Ca2HfThBr12 (Pmm2) | r2SCAN+D3(BJ) | effective mass of electrons 1.35 m_e
Na2LiCa6N3Te3 (C2/m) | r²SCAN | effective mass of electrons 0.37 m_e
BaAl2Se2Te2 (Cccm) | GGA-PBEsol | effective mass of electrons 0.39 m_e
As2S2Se (P21/c), sheet, 2 layers | LDA | effective mass of electrons 0.91 m_e
CuSbSF2 (Cmcm) | GGA-PBEsol | effective mass of electrons 0.47 m_e
KBaHgSb (F-43m) | HSE | effective mass of electrons 0.21 m_e
Ba4NaAgLi2Te4F4 (I-42m) | mBJ | effective mass of electrons 0.49 m_e
Cs2PoAt6 (Fm-3m) | r²SCAN | effective mass of electrons 0.21 m_e